polar orthorhombic (Pca21) Hf0.5Zr0.5O2 with Co on 3.12% of the cation sites and compensating vacancies on 1.56% of the O sites, stress-free, one quasi-random Zr16Hf15CoO63 cell, single domain, axis 1 the long one and 3 along the polarization as counted from fluorite by DFT-LDA (remark: not checked against measurements; the gap is narrow, which makes responses unsure) -> piezoelectric constant d33 -2.8 pm/V, piezoelectric constant d31 -1.0 pm/V, piezoelectric constant d32 -2.8 pm/V, piezoelectric constant d15 -2.0 pm/V, piezoelectric constant d24 8.7 pm/V, piezoelectric constant d33,f of a clamped film (along c) -4.14 pm/V
TMCS on bare Ru(0001), molecularly adsorbed at 0.99 per nm² by r²SCAN+rVV10 (remark: at best metastable, as a reacted form is lower in r2SCAN+rVV10) -> deformation energy of the surface 0.04 eV, deformation energy of the adsorbate 0.06 eV, interaction energy of the deformed adsorbate and surface -0.97 eV, nonlocal dispersion term of the adsorption energy -0.49 eV